Simulation summary

formula; space group; system; method; remark; result
GaAs; F-43m; Be on Ga's site at the Ga core of the 90° Shockley partial, Burgers vector 1/6⟨112⟩, line along ⟨110⟩, glide plane (111), core structure: glide set, with the double-period reconstruction, one defect per 16.0 Å of line; r2SCAN; "this method missed its lab check in Si; includes the potential of a charged line, which depends on the cell"; "defect–dislocation interaction energy at EF = Eg/2 above the VBM, attraction counted as positive, charge +1 at the core and -1 in bulk 0.11 eV; Eb to the dislocation (q = -1, Eb > 0 attractive) -0.23 eV"
Al; No. 225; Ni on Al's site at the 1/2⟨110⟩ edge dislocation, Burgers vector 1/2⟨110⟩, line along ⟨112⟩, glide plane (111), one defect per 9.8 Å of line; RPBE on PBEsol geometries; the same calculation in r2SCAN missed its lab check; defect–dislocation binding energy, positive for attraction 0.30 eV
Si; Fd-3m; C on Si's site at the 90° Shockley partial, Burgers vector 1/6⟨112⟩, line along ⟨110⟩, glide plane (111), core structure: glide set, with the double-period reconstruction, one defect per 15.4 Å of line; HSE06 on r²SCAN geometries; the same calculation in r2SCAN missed its lab check; "defect–dislocation binding energy at EF = EV + 0.09 eV, positive for attraction 0.93 eV; defect–dislocation binding energy at EF = EV + 0.97 eV, positive for attraction 0.93 eV"
Ir; No. 225; Bi on Ir's site at the 1/2⟨110⟩ 60° dislocation, Burgers vector 1/2⟨110⟩, line along ⟨110⟩, glide plane (111), one defect per 8.1 Å of line; PBEsol; the same calculation in r2SCAN missed its lab check in other metals; defect–dislocation binding energy, positive for attraction 1.83 eV
Cu; Fm-3m; Rh on Cu's site at the 1/2⟨110⟩ 60° dislocation, Burgers vector 1/2⟨110⟩, line along ⟨110⟩, glide plane (111), one defect per 7.6 Å of line; PBEsol; the same calculation in r2SCAN missed its lab check; defect–dislocation binding energy, positive for attraction 0.09 eV
GaN; No. 186; B on Ga's site at the threading mixed (a+c) dislocation, Burgers vector 1/3⟨11-23⟩, line along [0001], glide plane (1-100), lowest core structure found, one defect per 10.4 Å of line; r2SCAN; "this method missed its lab check in Si; may not be converged with the cell's size; the clean core glided as it trapped holes"; "defect–dislocation binding energy at EF = EV + 0.5 eV, positive for attraction 2.53 eV; defect–dislocation binding energy at EF = EV + 1.99 eV, positive for attraction 2.53 eV"
Mo; No. 229; Au on Mo's site at the 1/2⟨111⟩ 71° mixed dislocation, Burgers vector 1/2⟨111⟩, line along ⟨111⟩, glide plane (110), one defect per 8.1 Å of line; r²SCAN on PBEsol geometries; this method missed its lab check in other metals; defect–dislocation binding energy, positive for attraction 1.05 eV
W; No. 229; Al on W's site at the ⟨100⟩ edge dislocation, Burgers vector ⟨100⟩, line along ⟨011⟩, glide plane (011), one defect per 8.9 Å of line; RPBE on PBEsol geometries; the same calculation in r2SCAN missed its lab check; defect–dislocation binding energy, positive for attraction 1.21 eV
Ru; P63/mmc; Ru vacancy at the prismatic ⟨a⟩ edge dislocation, Burgers vector 1/3⟨11-20⟩, line along [0001], glide plane (1-100), one defect per 8.5 Å of line; RPBE on PBEsol geometries; the same calculation in r2SCAN missed its lab check in other metals; defect–dislocation binding energy, positive for attraction 1.85 eV
Rh; Fm-3m; Ta on Rh's site at the 1/2⟨110⟩ edge dislocation, Burgers vector 1/2⟨110⟩, line along ⟨112⟩, glide plane (111), one defect per 9.3 Å of line; RPBE on PBEsol geometries; the same calculation in r2SCAN missed its lab check in other metals; defect–dislocation binding energy, positive for attraction 0.39 eV
SiC; P63mc; F on C's site at the Si core of the basal 90° Shockley partial, 4H polytype, Burgers vector 1/3⟨1-100⟩, line along ⟨11-20⟩, glide plane (0001), core structure: glide set, with the double-period reconstruction, one defect per 12.3 Å of line; HSE06 on r²SCAN geometries; the same calculation in r2SCAN missed its lab check in Si; "defect–dislocation binding energy at EF = EV + 0.6 eV, positive for attraction 1.28 eV; defect–dislocation binding energy at EF = EV + 2.91 eV, positive for attraction 3.55 eV"
Fe; No. 229; Cr on Fe's site at the 1/2⟨111⟩ screw dislocation, Burgers vector 1/2⟨111⟩, line along ⟨111⟩, one defect per 7.4 Å of line; r²SCAN on RPBE geometries; "this method missed its lab check; relaxed with another moment than this method's; only the best place tried, as it's hardly bound or is repelled; functionals differ widely in iron"; defect–dislocation binding energy, positive for attraction -0.05 eV